formula & space group & case & functional & remark & bulk modulus [GPa] & measured \\
\hline
AlNiCoNb & F-43m, #216 & - & revTPSS & doubtful: the cell isn't fully relaxed & 199 & - \\
La2Zr2O7 & C2/m & - & CHGNet 0.3.0 (machine-learned potential) & - & 98 & La2Zr2O7 (pyrochlore, Fd-3m): bulk modulus = 171 GPa (298 K, value for fully dense material, ultrasonic pulse-echo) \\
VPO5 & C2/c & - & DFT (r2SCAN) & - & 90 & - \\
C4H7N3Te2 & P21/c & - & rVV10 & - & 10 & - \\
ZrOS & P4/nmm & on the lattice of UOS & DFT-PBEsol & - & 85 & - \\
CuAuRb2Se2 & C2/m, #12 & - & SG4 & - & 15 & - \\
AlLuCl6 & C2, #5 & - & PET-OMAD-S+D3(BJ) (machine-learned potential) & - & 15 & - \\
Ru3TiHf & P4mm, #99 & - & PET-OMat-S (machine-learned potential) & - & 179 & - \\
Pd6RhCr & P4/mmm, #123 & - & DFT-PBEsol & doubtful & 205 & - \\
Sn2InFe3 & P6/mmm, #191 & - & DFT-PBEsol & not the ground state & 119 & - \\
Na2H4GaO4Cl & P4/nmm, #129 & - & MACE-MPA-0+D3(BJ) (machine-learned potential) & - & 30 & - \\
Cu3Au-type Ir3Zr & - & at 2 GPa & DFT (r2SCAN) & - & 299 & - \\
Ru2BaSbP & I4mm, #107 & - & DFT-PBEsol & - & 79 & - \\
MnCoF6 & R-3 & - & MACE-MPA-0 (machine-learned potential) & not the ground state & 37 & - \\
Nb2Mn4GeSi & P4/mmm & - & DFT (r2SCAN) & doubtful: it relaxed to a cell whose proportions differ from the given one's by over 8% & 102 & - \\
Mo4TaNb3 & P4/mmm, #123 & - & DFT-PBEsol & - & 236 & - \\
TiHfLi4Na4O8 & P-1, #2 & - & MACE-MPA-0 (machine-learned potential) & - & 68 & - \\
Pt7Ta & I4/mmm, #139 & - & GFN1-xTB (tight binding) & - & 201 & - \\
SnHgMg2Se4 & Pmm2, #25 & - & DFT (r2SCAN) & - & 60 & - \\
Sn2PbCaTe4 & Imma, #74 & ordered Imma structure with 62% unlike-atom pairs & PET-OMAD-S (machine-learned potential) & - & 41 & - \\
SrPtSn2Ge & I4mm & - & DFT (r2SCAN) & - & 75 & - \\
NiPdCoFe & P2/m, #10 & - & SevenNet-l3i5 (machine-learned potential) & - & 194 & - \\
Fe3PuB2 & P6/mmm, #191 & - & DFT-PBEsol & doubtful & 228 & - \\
C22H12O4 & P-1, #2 & - & rVV10 & doubtful: the cell isn't fully relaxed & 14 & - \\
Hf3Fe & Pm-3n & - & DFT (r2SCAN) & not the ground state & 112 & - \\
Zr3CdC2 & P63/mmc, #194 & - & PET-OMat-S (machine-learned potential) & - & 118 & - \\
Mn2Fe5Ga & I4/mmm & - & DFT-PBEsol & - & 193 & - \\
YCd & Pm-3m, #221 & - & optB88-vdW & - & 61 & - \\
AgTlTe2 & I-42d & on the lattice of AgInTe2 & DFT-PBEsol & - & 48 & - \\
C4H12Br2CuN20 & P4nc, #104 & with the lattice vectors of C4H12Cl2CuN20 & rVV10 & - & 30 & - \\
Ti2Al2BaO8 & P-3, #147 & - & DFT (r2SCAN) & - & 78 & - \\
VMnFeSn & F-43m & - & MACE-MPA-0 (machine-learned potential) & - & 150 & - \\